First-principles data

Within B3LYP-D4/C-PCM, the second intermediate in the aqueous cleavage of the Si-N bond of Si(NH2)(OH)2-N(SiH3)2 (a cluster model of silicon nitride) by water (3 further explicit waters, in pure water, associative path; at this point: adduct) is found to have a Si–N distance to the leaving group of 2.025 Å. Within transition-state theory on optB88-vdW//r²SCAN+rVV10, the reaction Hf(NO3)4 → HfN4O12* (with its ring open) at a full inhibitor layer of acetylacetone (enol) (bound by Hacac → C5H7O2* + ½ H2; 2.5 per nm²) on bare Ru(0001) (1.57 nm² cell, gas at 10 Pa) (remark: not checked against measurements; from a constrained structure, not a true saddle; the adsorbed precursor is ionized, so this holds only at about one per cell; the inhibitors move aside, over an unknown barrier; the rate leaves out the wait in a deeper state, so may be far too fast; the top may be a constrained point on the way into the layer; with estimated vibrations) is found to have an Ea(from adsorbed state, 250 °C) in the Arrhenius rate law of 0.86 eV and a log10 k_fwd (k_fwd in s⁻¹, adsorbed reactant) at 250 °C of 3.8. gaseous Mn(CO)5⁺ (singlet, cation of: pentacarbonylmanganese) was studied in PBE0-D3(BJ)//ωB97X-D3(BJ), where its ΔE_elec(triplet − singlet) equals 0.43 eV. Mg-W co-doped wurtzite GaN with 25% Mg and 8.33% W on the cation sites (cell and ions relaxed to zero stress, single Ga₃₂Mg₁₂W₄N₄₈ SQS cell) was studied in r²SCAN+rVV10 (remark: not checked against measurements), where its lattice constant a equals 3.251 Å and its c-axis lattice constant equals 5.213 Å. The reaction hexyne → C6H10(CH3)* (in which the surface's Si-C bond parts, with what it took from the surface in brackets; hexyne = 3-hexyne) on methylated a-SiO₂ representing SiOCH, with surface densities of 2.8 nm⁻² for Si-CH₃ and 1.4 nm⁻² for OH (in-plane cell area 1.45 nm²) was studied in HSE06-D3(BJ)//r²SCAN+rVV10 (remark: r2SCAN+rVV10 missed its lab check on barriers; one patch of a glass that a learned potential made; the slab may have a lower form), where its reaction barrier from the adsorbed state equals 3.75 eV and its apparent barrier (transition state vs. separated reactants) equals 2.90 eV. An O atom (bonded to 3 Ga; 2.95 Å from the defect) at interstitial H (charge -1; as a hydroxyl; nearest metals Ga at 2.5 Å, Ga at 2.6 Å, Ga at 2.6 Å, Ga at 2.7 Å and Ga at 2.8 Å) in amorphous Ga-Zn oxide (Ga:Zn = 5:1) was studied in DFT (r2SCAN) (remark: not checked against measurements; a learned potential made the glass; metals trap two of the electrons, and in HSE06 such forms are almost never as stable as charge +1; without the cell's charged background, about 0.2 eV higher per unit of positive charge; with the core hole its sign may differ), where its initial-state O 1s core-level binding energy shift relative to the O average in the defect-free film equals 0.70 eV and its initial-state O 1s core-level binding energy shift relative to the same atom in the defect-free structure equals 0.57 eV. Within transition-state theory on optB88-vdW//r²SCAN+rVV10, the reaction Hf(NMe2)4 → C8H23HfN4* + H* (by C-H scission, on the surface's metal atoms; Hf(NMe2)4 = tetrakis(dimethylamido)hafnium) on bare TiN(100) (1.16 nm² cell, gas at 10 Pa) (remark: r2SCAN+rVV10 missed its lab check on sticking probabilities; assumes that the H is carried off; crowded by its periodic images) is found to have a log10 of the site-normalised net rate (s⁻¹) at 150 °C, parallel reactions not considered of 1.7, a log10 of the site-normalised net rate (s⁻¹) at 250 °C, parallel reactions not considered of 3.6, a log10 of the site-normalised net rate (s⁻¹) at 350 °C, parallel reactions not considered of 4.0 and a log10 of the site-normalised net rate (s⁻¹) at 450 °C, parallel reactions not considered of 4.0. An O atom (bonded to 2 Ga and 2 Zn at 1.84 to 2.44 Å) in a-In–Ga–Zn–O with cation ratio In:Ga:Zn = 1:1:2 (non-defective cell, melt-quench realization 5) was studied in DFT (r2SCAN) (remark: such values missed their lab check; a learned potential made the glass), where its C_Q(¹⁷O) equals 2.99 MHz and its EFG asymmetry parameter η equals 0.85. Within DD-PBE0 on HSE06 geometries, substitutional C on the O site complexed with an O-site vacancy in monoclinic ZrO₂ (charge +1, spin 1/2, on the O site with 4 Zr at a mean 2.21 Å and the O site with 3 Zr at a mean 2.09 Å, about C1 symmetry, nucleus: Zr with 6 O at 2.06 to 2.32 Å and 1 C at 2.39 Å, 2.39 Å from the atom with the most spin) (remark: this charge is never the stable one) is found to have a net spin within the atom's Voronoi cell of 0.029 electrons. a 3-atom Co cluster on chlorinated monoclinic HfO2(-111), with 2.3 terminal Cl and 6.9 bridging Cl per nm² (lowest-energy isomer located, incl. any surface reaction) was studied in r²SCAN+rVV10 (remark: it reacts with the surface, and a lower structure may well be missing), where its d_min(Co-Co) in the cluster equals 2.31 Å, its shortest distance to a surface O atom equals 2.09 Å, its cluster charge by Bader (QTAIM) partitioning equals 0.96 e, its Hirshfeld-partitioned net spin moment on the supported cluster equals 5.2 μ_B and its E_adh (vs. isolated cluster at its as-adsorbed geometry, positive if bound) equals 5.14 eV. An In atom (bonded to 5 O; 2.60 Å from the defect) at interstitial H (charge -1; as a hydroxyl; nearest metals Ga at 2.5 Å, In at 2.6 Å, Zn at 2.8 Å, In at 3.0 Å and In at 3.1 Å) in low-density amorphous InGaZnO₄ (5.24 g/cm³) was studied in LAK on r²SCAN geometries (remark: such values missed their lab check, which had only other elements; a learned potential made the glass; metals trap two of the electrons, and in HSE06 such forms are almost never as stable as charge +1), where its nuclear quadrupole interaction constant C_Q(¹¹⁵In) equals -363 MHz. Within r²SCAN+rVV10, SiH2Cl2 adsorbed on Si(100)-(2×1), with one OH and one H on each dimer, and every OH on the same side of the row (coverage 0.85 per nm², intact) is found to have a net QTAIM charge of the adsorbate of 0.00 e and a vacuum energy level shift on adsorption of 0.30 eV.